DFT results

| compound | system | functional | remark | quadrupole coupling C_Q of ⁷¹Ga [MHz] |
|---|---|---|---|---|
| a-InGaZnO4 (cooling rate 3 K/ps) | Ga atom (bonded to 4 O; 2.55 Å from the defect) at interstitial H (charge -1; as H on metal; nearest metals In at 1.8 Å, Ga at 1.9 Å, Ga at 2.5 Å, Ga at 2.8 Å and In at 3.8 Å) | HSE06 on r2SCAN geometries | such values missed their lab check; a learned potential made the glass; usually not the lowest form at this charge; includes a lasting rearrangement of the glass | 28.1 |